Calculated properties

Tm2V3Ge4 in Pnma
functional: DFT (r2SCAN)
density: 8.44 g/cm³
energy above competing phases: 7 meV/atom
states at Fermi level: 0.34 per eV per atom

Fe2VGa in Fm-3m
functional: DFT (LDA)
density: 8.84 g/cm³
energy above competing phases: -128 meV/atom
states at Fermi level: 0.10 per eV per atom

Cu72TlSi23 in P-6m2, treated as non-magnetic
functional: DFT (r2SCAN)
density: 7.98 g/cm³
cohesive energy: 4.10 eV/atom
states at Fermi level: 0.259 per eV per atom

Zr2Ga2AlC4 in P63/mmc
functional: DFT (r2SCAN)
density: 5.98 g/cm³
cohesive energy: 6.00 eV/atom
states at Fermi level: 0.116 per eV per atom

Sr3MnTi2O9 in P4/mmm
functional: DFT (r2SCAN)
density: 5.32 g/cm³
energy above competing phases: 16 meV/atom
cohesive energy: 6.07 eV/atom

hexagonal NbSi2
functional: DFT (r2SCAN)
density: 5.67 g/cm³
energy above competing phases: -125 meV/atom
cohesive energy: 5.78 eV/atom
states at Fermi level: 0.34 per eV per atom
lab value: density = 5.69 g/cm³ (hexagonal, from X-rays)

YCoB4 in Pbam
functional: DFT (r2SCAN)
density: 5.56 g/cm³
energy above competing phases: -14 meV/atom
cohesive energy: 6.20 eV/atom
states at Fermi level: 0.06 per eV per atom

Sr3Zr4Sn(AsO4)8 in C2, treated as non-magnetic
functional: r2SCANh
density: 4.30 g/cm³

Ga4TiO8 in C2/m
functional: DFT (r2SCAN)
density: 5.18 g/cm³
energy above competing phases: 5 meV/atom
cohesive energy: 5.31 eV/atom

LiPa3O8 in Pm-3m
functional: DFT (r2SCAN)
density: 9.13 g/cm³
energy above competing phases: -30 meV/atom
cohesive energy: 7.32 eV/atom

Ti3Nb2Ge3 in P63/mcm
functional: r2SCAN+rVV10
density: 6.83 g/cm³
energy above competing phases: 51 meV/atom
cohesive energy: 5.72 eV/atom
states at Fermi level: 0.65 per eV per atom

ordered Cd0.25Zn0.75O in P3m1
functional: DFT (r2SCAN)
density: 6.04 g/cm³
energy above competing phases: 56 meV/atom
cohesive energy: 3.59 eV/atom